DFT results

With r2SCAN+rVV10, we obtain for wz-GaN with a cation-site In concentration of 25% (stress-free, one quasi-random Ga36In12N48 cell, lowest unconstrained path found for polarization reversal in 48 formula units) a volume per cation site (at the transition state) of 25.06 Å³, a c/a ratio (at the transition state) of 1.635 and a calculated band gap (at the transition state) of 1.45 eV.

Calculations on non-polar orthorhombic (Pbcn) Hf0.25Zr0.75O2 with Ce on 3.12% of the cation sites (stress-free, one quasi-random Zr24Hf7CeO64 cell) with r2SCAN+rVV10 yield a volume per cation site of 36.73 Å³.

Calculations on wz-GaN with a cation-site Sc concentration of 25% ((0001) film at +1% biaxial strain, one quasi-random Ga36Sc12N48 cell, lowest unconstrained path found for polarization reversal in 48 formula units) with r2SCAN+rVV10 yield a volume per cation site (at the transition state) of 24.52 Å³, a c/a ratio (at the transition state) of 1.576 and a calculated band gap (at the transition state) of 2.46 eV.

With r2SCAN+rVV10, we obtain for wz-Al0.67Sc0.33N with a cation-site La concentration of 16.7% ((0001) film at +3% biaxial strain, one quasi-random Al24Sc16La8N48 cell, lowest unconstrained path found for polarization reversal in 48 formula units) a volume per cation site (at the transition state) of 26.77 Å³, a c/a ratio (at the transition state) of 1.419 and a calculated band gap (at the transition state) of 2.33 eV.

Calculations on zb-Al0.67Sc0.33N with 2.08% of the cation sites and 2.08% of the N sites left vacant for charge compensation (stress-free, one quasi-random Al31Sc16N47 cell) with r2SCAN+rVV10 yield a volume per cation site of 23.36 Å³.

With r2SCAN+rVV10, we obtain for wz-Ga0.75Sc0.25N with a cation-site La concentration of 12.5% (stress-free, one quasi-random Ga30Sc12La6N48 cell) a volume per cation site of 26.07 Å³, a c/a ratio of 1.559 and a mean internal parameter u of 0.3897.

With r2SCAN+rVV10, we obtain for wurtzite Al0.75Sc0.25N with La on 8.33% of the cation sites ((0001) film at +3% biaxial strain, one quasi-random Al32Sc12La4N48 cell) a volume per cation site of 24.52 Å³, a c/a ratio of 1.453, a mean internal parameter u of 0.4088 and a mean in-plane stress (positive if tensile) of 7.6 GPa.

With r2SCAN+rVV10, we obtain for wurtzite AlN with Lu on 25% of the cation sites (stress-free, one quasi-random Al36Lu12N48 cell) a volume per cation site of 23.34 Å³, a c/a ratio of 1.558 and a mean internal parameter u of 0.3897.

Calculations on orthorhombic Pca2_1 ZrO2:Ca (3.12% of cation sites) with compensating vacancies on 1.56% and additional uncompensated vacancies on 1.56% of the O sites (stress-free, one quasi-random Zr31CaO62 cell) with r2SCAN+rVV10 yield a volume per cation site of 33.98 Å³ and a mean polar displacement of the anions from their fluorite sites of 0.277 Å.

With r2SCAN+rVV10, we obtain for Y-doped polar orthorhombic ZrO2 (Pca2₁) with Y on 6.25% of cation sites and charge-compensating vacancies on 1.56% of O sites ((111) film at 0% biaxial strain, one quasi-random Zr30Y2O63 cell, uniform polarization reversal with oxygen crossing the cation planes, through Pbcm) a volume per cation site (at the transition state) of 33.69 Å³ and a calculated band gap (at the transition state) of 3.69 eV.

With r2SCAN+rVV10, we obtain for Ce-doped Pbcn HfO2 (6.25 cat.% Ce) (clamped to the polar phase's (111) plane at +3% biaxial strain, in its own lowest orientation, one quasi-random Hf30Ce2O64 cell) a volume per cation site of 36.70 Å³ and a mean in-plane stress (positive if tensile) of 3.1 GPa.

With r2SCAN+rVV10, we obtain for Sr-doped polar orthorhombic ZrO2 (Pca2₁) with Sr on 3.12% of cation sites and charge-compensating vacancies on 1.56% of O sites ((001) film at -2% biaxial strain, one quasi-random Zr31SrO63 cell) a volume per cation site of 33.25 Å³, a mean polar displacement of the anions from their fluorite sites of 0.300 Å and a mean in-plane stress (positive if tensile) of -9.2 GPa.

With r2SCAN+rVV10, we obtain for wz-Al0.75Sc0.25N with a cation-site Lu concentration of 4.17% (stress-free, one quasi-random Al34Sc12Lu2N48 cell, uniform polarization reversal through the layered hexagonal structure) a volume per cation site (at the transition state) of 21.81 Å³, a c/a ratio (at the transition state) of 1.282 and a calculated band gap (at the transition state) of 2.17 eV.

With r2SCAN+rVV10, we obtain for wurtzite Al0.67Sc0.33N with Lu on 2.08% of the cation sites (stress-free, one quasi-random Al31Sc16LuN48 cell) a volume per cation site of 23.22 Å³, a c/a ratio of 1.526 and a mean internal parameter u of 0.3961.

With r2SCAN+rVV10, we obtain for zinc blende GaN doped with 25% Yb on the cation sites (stress-free, one quasi-random Ga36Yb12N48 cell) a volume per cation site of 25.14 Å³.

Calculations on Ca-doped polar orthorhombic ZrO2 (Pca2₁) with Ca on 3.12% of cation sites and charge-compensating vacancies on 1.56% of O sites ((111) film at 0% biaxial strain, one quasi-random Zr31CaO63 cell, uniform polarization reversal with the polar and spacer layers swapping roles) with r2SCAN+rVV10 yield a volume per cation site (at the transition state) of 34.08 Å³ and a calculated band gap (at the transition state) of 4.17 eV.

With r2SCAN+rVV10, we obtain for polar o-ZrO2 co-doped on the cation sublattice with Ga (6.25%) and Ta (6.25%) (stress-free, one quasi-random Zr28Ga2Ta2O64 cell, uniform polarization reversal through the tetragonal structure) a volume per cation site (at the transition state) of 33.76 Å³ and a calculated band gap (at the transition state) of 4.28 eV.

With r2SCAN+rVV10, we obtain for wurtzite GaN with La on 16.7% of the cation sites ((0001) film at 0% biaxial strain, one quasi-random Ga40La8N48 cell) a volume per cation site of 25.33 Å³, a c/a ratio of 1.609, a mean internal parameter u of 0.3801 and a mean in-plane stress (positive if tensile) of 0.0 GPa.

With r2SCAN+rVV10, we obtain for antipolar orthorhombic (Pbca) ZrO2 with Ce on 6.25% of the cation sites, with the dopants filling adjacent cation planes in turn, normal to the polar phase's b axis (stress-free, Zr30Ce2O64 cell) a volume per cation site of 34.11 Å³.

Calculations on polar o-ZrO2 with 9.38% of the cations replaced by Ti (stress-free, one quasi-random Zr29Ti3O64 cell) with r2SCAN+rVV10 yield a volume per cation site of 33.60 Å³ and a mean polar displacement of the anions from their fluorite sites of 0.260 Å.

With r2SCAN+rVV10, we obtain for polar orthorhombic (Pca21) HfO2 with Y on 12.5% of the cation sites, Si on 6.25% of the cation sites and compensating vacancies on 3.12% of the O sites (stress-free, one quasi-random Hf26Y4Si2O62 cell) (remark: the polar phase is strongly distorted) a volume per cation site of 33.87 Å³ and a mean polar displacement of the anions from their fluorite sites of 0.208 Å.

With r2SCAN+rVV10, we obtain for layered hexagonal GaN alloyed with Y (33.3% of the cation sublattice), flat layers imposed (clamped to the wurtzite phase's (0001) plane at 0% biaxial strain, one quasi-random Ga32Y16N48 cell) a volume per cation site of 25.90 Å³, a c/a ratio of 1.525 and a mean in-plane stress (positive if tensile) of -12.3 GPa.

With r2SCAN+rVV10, we obtain for tetragonal HfO2:Lu,Nb (P42/nmc, 3.12% Lu and 3.12% Nb relative to all cations) (stress-free, one quasi-random Hf30LuNbO64 cell) a volume per cation site of 33.04 Å³.

Calculations on polar orthorhombic (Pca21) ZrO2 with Y on 3.12% of the cation sites and F on 1.56% of the anion sites (stress-free, one quasi-random Zr31YO63F cell, uniform polarization reversal through the tetragonal structure) with r2SCAN+rVV10 yield a volume per cation site (at the transition state) of 34.15 Å³ and a calculated band gap (at the transition state) of 4.67 eV.

With r2SCAN+rVV10, we obtain for the polar Pca2₁ phase of Hf0.5Zr0.5O2 with 6.25 cat.% V and N on 3.12% of anion sites (stress-free, one quasi-random Hf15Zr15V2O62N2 cell) a volume per cation site of 33.41 Å³ and a mean polar displacement of the anions from their fluorite sites of 0.267 Å.

Calculations on Ga-doped polar orthorhombic Hf0.5Zr0.5O2 (Pca2₁) with Ga on 6.25% of cation sites and charge-compensating vacancies on 1.56% of O sites ((001) film at -2% biaxial strain, one quasi-random Hf15Zr15Ga2O63 cell, uniform polarization reversal with the polar and spacer layers swapping roles) with r2SCAN+rVV10 yield a volume per cation site (at the transition state) of 32.43 Å³ and a calculated band gap (at the transition state) of 4.06 eV.

With r2SCAN+rVV10, we obtain for Hf0.5Zr0.5O2, polar orthorhombic phase (Pca21) ((111) film at -3% biaxial strain, one quasi-random Hf16Zr16O64 cell) a volume per cation site of 32.33 Å³, a mean polar displacement of the anions from their fluorite sites of 0.305 Å and a mean in-plane stress (positive if tensile) of -13.9 GPa.

With r2SCAN+rVV10, we obtain for wz-AlN with a cation-site Sc concentration of 16.7% ((0001) film at -1% biaxial strain, one quasi-random Al40Sc8N48 cell, lowest unconstrained path found for polarization reversal in 48 formula units) a volume per cation site (at the transition state) of 22.09 Å³, a c/a ratio (at the transition state) of 1.635 and a calculated band gap (at the transition state) of 4.01 eV.

With r2SCAN+rVV10, we obtain for wz-AlN with a cation-site In concentration of 33.3% ((0001) film at -1% biaxial strain, one quasi-random Al32In16N48 cell, uniform polarization reversal through the layered hexagonal structure) a volume per cation site (at the transition state) of 22.57 Å³, a c/a ratio (at the transition state) of 1.577 and a calculated band gap (at the transition state) of 2.37 eV.

Calculations on Zn/Zr co-substituted wurtzite AlN with cation-site fractions of 16.7% Zn and 16.7% Zr ((0001) film at -1% biaxial strain, one quasi-random Al32Zn8Zr8N48 cell) with r2SCAN+rVV10 yield a volume per cation site of 22.48 Å³, a c/a ratio of 1.602, a mean internal parameter u of 0.3833 and a mean in-plane stress (positive if tensile) of -3.5 GPa.

With r2SCAN+rVV10, we obtain for wurtzite GaN with Ca on 8.33% of the cation sites and Hf on 8.33% of the cation sites ((0001) film at 0% biaxial strain, one quasi-random Ga40Ca4Hf4N48 cell) a volume per cation site of 24.07 Å³, a c/a ratio of 1.601, a mean internal parameter u of 0.3818 and a mean in-plane stress (positive if tensile) of 0.0 GPa.

Calculations on wurtzite ZnO with Mg on 41.7% of the cation sites (stress-free, one quasi-random Zn28Mg20O48 cell, lowest unconstrained path found for polarization reversal in 48 formula units) with r2SCAN+rVV10 yield a volume per cation site (at the transition state) of 22.63 Å³, a c/a ratio (at the transition state) of 1.352 and a calculated band gap (at the transition state) of 2.33 eV.